Simulation summary

[r2SCAN] Ca at the Σ3 (112)[1-10] symmetric tilt grain boundary in bcc Mo, one solute atom per 0.73 nm² (remark: not checked against measurements): E_seg^FS (substitutional site in bulk Mo → most stable site on either fracture surface, negative = bound) = -4.17 eV